First-principles data

Q: What does r²SCAN+rVV10//rev-vdW-DF2 give for Zr(cyclo[CCHCHCHCH])(N(CH3)2)3 adsorbed on Al-terminated D023-ZrAl3(110) (remark: the same calculation in rev-vdW-DF2 missed its lab check)?
A: The reaction energy to form it from solid zirconium and gaseous CH4, NH3 and H2 is 8.43 eV.

Task: estimate the harmonic transition-state theory on rev-vdW-DF2 result for the reaction Si2H6* → 2 SiH3* on Si-terminated Mo3Si(110) precovered with 8.9 Si per nm² (1.35 nm² cell) (remark: this method missed its lab check on clean surfaces' barriers).
Answer: log10(kf/s⁻¹) at 200 °C 3.7, log10(kf/s⁻¹) at 300 °C 5.0, log10(kf/s⁻¹) at 400 °C 6.0, log10 of the site-normalized backward rate constant in s⁻¹ at unit coverages, 300 °C -4.2 and log10 of the reactive sticking coefficient at 300 °C -6.1

Q: What does PBEsol give for an α-In2Se3-type monolayer of Al2O3 (in a form with sixfold metals and the middle anion off-centre, on its own relaxed lattice) (remark: not checked against measurements)?
A: The energy relative to the polar form is -113.15 meV per 5-atom cell.

Task: estimate the PBEsol on HSE06 geometries result for the point defect Re_Ga in beta-gallium oxide (C2/m) (charge +2, spin 1, on the Ga site with 6 O at a mean 2.00 Å, about C1 symmetry, nucleus: Re with 6 O at 1.88 to 2.05 Å, part of the defect and with the most spin) (remark: transition-metal guests' couplings missed their lab check; the orbital term is left out, and may be large).
Answer: anisotropic ¹⁸⁷Re hyperfine constant b (A∥ = a + 2b) 111 MHz

Task: estimate the HSE06 (relaxed in HSE06) result for interstitial H in amorphous In-Ga-Sn oxide (In:Ga:Sn = 4:1:1) (155-atom sample no. 4) (remark: a learned potential made the glass; not checked against measurements; the RPA puts such levels lower in energy).
Answer: depth of the (+1/-1) level below the conduction band edge with each charge state at its most stable site and only the hydride counted at -1 -1.26 eV and energy of the conduction band minimum relative to the (+1/-1) transition level, between each charge state's most favourable site -1.04 eV

Q: What does DD-PBE0 on HSE06 geometries give for the point defect Zn_Si in zinc blende SiGe (an ordered alloy, charge -1, spin 1/2, about Cs symmetry, nucleus: Si with 4 Ge at 2.40 to 2.41 Å, 6.05 Å from the atom with the most spin, mean of 2 alike) (remark: probably depends on the cell's size; the isotropic part lacks core polarization)?
A: The ²⁹Si isotropic hf coupling (Axx + Ayy + Azz)/3 is -8.04 MHz and the ²⁹Si anisotropic HFCC A_aniso (A∥ = A_iso + 2A_aniso) is -3.88 MHz.

Task: estimate the PBEsol result for a periodically ordered alloy containing 1 Pd_Ru per 16 Ru lattice sites in ruthenium (Ru) (P63/mmc) (cell formula Ru15Pd, SG P-6m2, charge 0).
Answer: mean a-axis lattice parameter in terms of the host cell 2.695 Å and c_avg (host-cell basis) 4.259 Å

Task: estimate the DLPNO-CCSD(T)/CBS//B3LYP-D4 plus ωB97M-V/SMD solvation result for the aqueous reaction H2O + Sc(OH)2(NHScF2(H2O))(H2O) → Sc(OH)2(NH2)(H2O) + ScF2(OH)(H2O) (undissociated molecules at 1 mol/L in pure water, no explicit solvent) (remark: checked against only a few measurements).
Answer: Gibbs free energy change for the reaction at 25 °C -48.8 kJ/mol

Task: estimate the HSE06 result for interstitial O near the interface of SiO2 on the polar faces of GaN (0.1 Å into the GaN from interface 1, the Ga face, (0001), of GaN against SiO2, bonded to 2 Si at charge 0, bonded to 2 Ga at charge -2) (remark: one site in one model; this method missed its lab check).
Answer: vertical charge transition level above the GaN VBM (charge -1 → -2) 3.45 eV, relaxation energy after the vertical transition from charge -1 to -2 1.27 eV, vertical charge transition level above the GaN VBM (charge -2 → -1) 1.13 eV, relaxation energy after the vertical transition from charge -2 to -1 1.04 eV and mass-weighted structural difference between the equilibrium geometries in charge states -1 and -2 3.5 amu^½ Å

Task: estimate the r²SCAN+rVV10 result for acetylacetone (enol) adsorbed on bare monoclinic ZrO2(001) (coverage 0.93 per nm², intact) (remark: the surface is metastable, as it has a lower form; at best metastable, as a reacted form is lower in r2SCAN+rVV10; a bond of the surface opens).
Answer: adsorption energy (negative if bound) -2.81 eV

Q: What does r2SCAN give for interstitial O near SiO2 on polar Al0.25Ga0.75N faces (5.7 Å into the amorphous SiO2 from interface 2, the N face, (000-1), of Al0.25Ga0.75N against SiO2, bonded to 1 O + 1 Si at charge +1, bonded to 1 Ga + 1 Si at charge -2, Fermi level at the VBM of Al0.25Ga0.75N, against O2 molecules) (remark: one site in one model; not checked against measurements)?
A: The defect formation energy in charge state +1 is 1.39 eV and the defect formation energy in charge state 0 is 1.28 eV.

Q: What does r²SCAN+rVV10 give for the point defect Zr_Ga in GaAlSb2 (P-4m2) (ordered alloy)?
A: The Q_Bader(Zr), q = +1 is 1.57 e and the Q_Bader(Zr), q = 0 is 1.42 e.

Q: What does LDA on r²SCAN+rVV10 geometries give for an orthorhombic (Pca2_1) HfO2(001) ferroelectric capacitor with Ti-terminated TiN(111) electrodes at zero bias (8 cation planes thick, rock-salt TiN strained to fit the film, abrupt single-domain model, polarization counted from cubic fluorite, with 1/2 O removed and 1/2 F added for each outermost cation at its top interface, polarized away from the top interface) (remark: not checked against measurements)?
A: The through-thickness electric field in the film (positive along P, negative against it) is 0.0 MV/cm.

Task: estimate the RPA@PBEsol//r²SCAN+rVV10 result for the reaction Br(surface) + HF(g) → F(surface) + HBr(g) on F-exchanged Si(100)-(2×1):Br (one Br per dimer atom) with 5.1 Br per nm² converted to F (surface area of 1.18 nm² per cell) (remark: r2SCAN+rVV10 missed its lab check on metals).
Answer: average reaction energy from zero to this coverage -0.08 eV

Task: estimate the PBE0-D3(BJ)/SMD//B3LYP-D4 result for the aqueous cleavage of the Ge-Si bond of Ge(OH)-Si at a corner of a ten-atom cage cut from silicon and capped with H, as on a (111) face, with Si elsewhere (a cluster model of SiGe) by HF2⁻ (3 additional explicit water molecules, 1 M etchant, direct pathway without adduct formation) (remark: this method missed its lab check; the change with temperature is unreliable; a lower path may exist; ωB97M-V's barriers for Ge and SiGe are far above those from measured etch rates).
Answer: per-bond log10 TST rate (rate in s⁻¹) for 1 M etchant at T = 80 °C -10.8

Q: What does binary-encounter-Bethe (BEB) theory on Hartree-Fock orbitals with an ωB97M-V threshold give for gaseous NbMe3 (name: trimethylniobium) (remark: not checked against measurements)?
A: The total EI cross section (8 eV) is 0.125 Å².

Task: estimate the HSE06 on r²SCAN geometries result for an In atom (neighbours O at 2.10, 2.13, 2.14, 2.15 and 2.25 Å; nearest metal In at 3.17 Å; 7.23 Å from the defect) at an O vacancy holding one H (charge 0; as H on metal; the missing O was bonded to 2 In and 1 Ga; nearest metals Ga at 2.0 Å, In at 2.0 Å, In at 2.1 Å, In at 3.7 Å and Ga at 3.7 Å) in amorphous In-Ga-O with In:Ga = 1:1 (remark: not checked against measurements; a learned potential made the glass; it may ionize in a larger cell; this method's Ga and In couplings were 30 to 70% too small in two measured radicals; the isotropic part lacks core polarization; this form is never the stable one in HSE06).
Answer: ¹¹⁵In isotropic hyperfine coupling constant 77.0 MHz, principal ¹¹⁵In hyperfine coupling constant of least magnitude 77.0 MHz, ¹¹⁵In HFCC (intermediate-magnitude principal component) 77.0 MHz and ¹¹⁵In hyperfine coupling tensor principal component (largest in magnitude) 78.0 MHz

Task: estimate the PBEsol on HSE06 geometries result for the In_Ga-Mn_Ga complex in hexagonal gallium nitride (charge 0, spin 2, about Cs symmetry, nucleus: Mn with 4 N at 1.92 to 2.03 Å, part of the defect and with the most spin) (remark: not checked against measurements).
Answer: nuclear quadrupole coupling constant of ⁵⁵Mn 39.4 MHz

Q: What does HISS give for the B_C-V_C complex in cubic diamond (carbon) (overall spin moment 0 μB when the defect charge is +1, 1 μB when it is 0) (remark: such values missed their lab check)?
A: The Franck–Condon energy EFC in final charge state +1, from the ground-state geometry of initial charge state 0 is 0.11 eV, the SHR in charge state +1, from the geometry of charge state 0 is 1.2, the effective mode energy in charge state +1, one-dimensional +1/0 configuration coordinate is 93 meV, the Franck–Condon energy EFC in final charge state 0, from the ground-state geometry of initial charge state +1 is 0.11 eV, the SHR in charge state 0, from the geometry of charge state +1 is 1.2 and the effective mode energy in charge state 0, one-dimensional +1/0 configuration coordinate is 96 meV.

Task: estimate the ωB97M-V/SMD//B3LYP-D4 result for the fourth intermediate in the aqueous cleavage of the Si-O bond of SiF3-OAl(OH)3⁻ (a cluster model of a silicate of Al) by water (3 further explicit waters, in pure water, associative path; at this point: adduct).
Answer: Wiberg bond index of the Si–O bond to the leaving group 0.42, central Si atomic charge (IAO) 1.96 e and IAO atomic charge on the departing O atom -0.85 e

Task: estimate the r²SCAN ΔSCF on r²SCAN+rVV10 geometries result for a C atom (bonded to O and Co; one of 2 alike) of intact adsorbed CoCp(CO)2 on bare GaAs(110) (coverage 0.74 per nm²) (remark: not checked against measurements; less sure, as electrons probably drifted into a level that the hole pulls down).
Answer: core-level C 1s binding-energy shift (relative to C bonded to O and Co in gaseous CoCp(CO)2) -0.36 eV and final-state (screening) part of the C 1s shift (relative to C bonded to O and Co in gaseous CoCp(CO)2) -1.78 eV

Task: estimate the r2SCAN result for a Ga atom (bonded to 5 O; 3.47 Å from the defect) at an O vacancy holding one H (charge -1; as H on metal; the missing O was bonded to 3 Ga and 1 Zn; nearest metals Ga at 1.5 Å, Ga at 1.8 Å, Zn at 2.2 Å, Ga at 2.4 Å and Zn at 3.4 Å) in amorphous phase of In-Ga-Zn-O with 1:4:1 cation stoichiometry (remark: not checked against measurements; a learned potential made the glass; it may ionize in a larger cell; metals trap two of the electrons, and in HSE06 such forms are almost never as stable as charge +1; without the cell's charged background, about 0.2 eV higher per unit of positive charge; with the core hole its sign may differ).
Answer: Ga 1s binding energy shift in the initial-state approximation, relative to the Ga mean in the pristine film -0.29 eV and initial-state contribution to the Ga 1s binding energy shift, referenced to the same atom with no defect present -0.13 eV

Task: estimate the ωB97X-D3(BJ) result for the pre-reactive complex of H with V(N(CH3)2)4 ahead of the gas-phase abstraction to V(CH3NCH2)(N(CH3)2)3 + H2 (S = 1).
Answer: entropy relative to the separated reactants at 298 K and 1 bar -60.2 J/(mol K), net Hirshfeld charge on the first reactant moiety -0.03 e and summed atomic spin populations Σρ_spin of the reactant 1 fragment 1.04

Task: estimate the LAK ΔSCF on r²SCAN geometries result for an O atom (neighbours Zn at 1.84 Å (which has 3 O), Ga at 1.94 Å (5 O), In at 2.19 Å (6 O); 2.63 Å from the defect) at interstitial H (charge -1; as H on metal; nearest metals Zn at 1.8 Å, In at 2.0 Å, Zn at 2.0 Å, Ga at 3.1 Å and Zn at 3.6 Å) in amorphous phase of In-Ga-Zn-O with 1:3:2 cation stoichiometry (remark: not checked against measurements; a learned potential made the glass; usually not the lowest form at this charge; includes a lasting rearrangement of the glass; without the cell's charged background, about 0.2 eV higher per unit of positive charge).
Answer: core-electron binding energy shift ΔCEBE of O 1s from the O mean in the defect-free film -1.02 eV